HfSb [P63/mmc] by DFT-r2SCAN -> crystallographic density D_x 10.04 g/cc, energy relative to competing phases 31 meV/atom, E_coh 5.05 eV/atom, DOS at the Fermi level 0.52 per eV per atom
Li3IrH [P-6m2] by DFT-r2SCAN -> crystallographic density D_x 6.30 g/cc, energy relative to competing phases 203 meV/atom, E_coh 2.98 eV/atom, DOS at the Fermi level 0.19 per eV per atom
MgPH [C2] by DFT-r2SCAN -> crystallographic density D_x 1.80 g/cc, energy relative to competing phases 26 meV/atom, E_coh 2.93 eV/atom
Na2MgF4 [Cmmm] by DFT-r2SCAN -> crystallographic density D_x 2.59 g/cc, energy relative to competing phases 42 meV/atom, E_coh 4.37 eV/atom